| crystal | method | remark | E_ads(step foot) relative to the gas-phase atom (negative = exothermic) [eV] |
|---|---|---|---|
| single Hf atom adsorbed at an A-type, square-microfaceted step of Ti(0001) | PBEsol | the same calculation in r2SCAN+rVV10 missed its lab check on metal adatoms | -6.669 |
| one adsorbed titanium atom at a step with a triangular microfacet (B type) on the (111) surface of iridium | r2SCAN+rVV10 | this method missed its lab check on metal adatoms; the program warned about an electronic state | -7.194 |
| one adsorbed palladium atom at a step with a triangular microfacet (B type) on the (0001) surface of hafnium | PBEsol | the same calculation in r2SCAN+rVV10 missed its lab check on metal adatoms | -5.860 |
| one adsorbed antimony atom at a step with a triangular microfacet (B type) on the (111) surface of rhodium | r2SCAN+rVV10 | not checked against measurements; the slab's magnetism may be an artefact | -5.546 |
| a single Au adatom at an A step (with a square microfacet) of Re(0001) | PBEsol | the same calculation in r2SCAN+rVV10 missed its lab check on metal adatoms | -4.559 |
| Zr monomer at a close-packed step on Mo(110) | RPBE | the same calculation in r2SCAN+rVV10 missed its lab check on metal adatoms | -6.419 |
| Hf monomer at a close-packed step on Cu(100) | PBEsol | the same calculation in r2SCAN+rVV10 missed its lab check on metal adatoms; the adatom is metastable, as it's lower once it enters or rearranges the surface | -6.107 |
| single Ir atom adsorbed at an A-type, square-microfaceted step of Au(111) | PBEsol | the same calculation in r2SCAN+rVV10 missed its lab check on metal adatoms; the adatom is metastable, as it's lower once it enters or rearranges the surface | -5.646 |
| Co monomer at a close-packed step on Ta(110) | r2SCAN+rVV10 | this method missed its lab check on metal adatoms; functionals disagree on its spin; the slab's magnetism may be an artefact | -5.106 |